First-principles data

Task: estimate the r²SCAN on HSE06 geometries result for the boron–vacancy complex (B$_{Al}$–V$_{Al}$) in Al1 N1 (charge -2, spin 1/2, about C1 symmetry, nucleus: N with 4 Al at 1.88 to 1.90 Å, 2.91 Å from the atom with the most spin).
Answer: quadrupole coupling eQVzz/h of ¹⁴N -0.07 MHz and net spin on the atom (in its Voronoi cell) 0.024 electrons

Task: estimate the r²SCAN on HSE06 geometries result for a titanium interstitial defect (Ti$_{i}$) in β-Si$_3$N$_4$ (charge 0, spin 1, about Ci symmetry, nucleus: N with 3 Si at 1.73 to 1.74 Å, 3.29 Å from the atom with the most spin, mean of 2 alike) (remark: this charge is never the stable one).
Answer: quadrupole coupling eQVzz/h of ¹⁴N -2.29 MHz and net spin on the atom (in its Voronoi cell) 0.031 electrons

Task: estimate the r²SCAN on HSE06 geometries result for Li on Ga's site in wurtzite GaN [P63mc] (charge 0, spin 1, about Cs symmetry, nucleus: N with 3 Ga at 1.89 to 1.91 Å and 1 Li at 1.91 Å, 3.4 Å from the atom with the most spin, mean of 2 alike).
Answer: quadrupole coupling eQVzz/h of ¹⁴N -1.70 MHz and net spin on the atom (in its Voronoi cell) 0.089 electrons

Task: estimate the r²SCAN on HSE06 geometries result for substitutional zinc on the silicon site (Zn$_{Si}$) in orthorhombic N2 O1 Si2 [No. 36] (charge +1, spin 3/2, about C1 symmetry, nucleus: N with 2 Si at 1.74 to 1.75 Å and 1 Zn at 1.92 Å, 3.02 Å from the atom with the most spin) (remark: not fully relaxed).
Answer: quadrupole coupling eQVzz/h of ¹⁴N 4.18 MHz and net spin on the atom (in its Voronoi cell) 0.714 electrons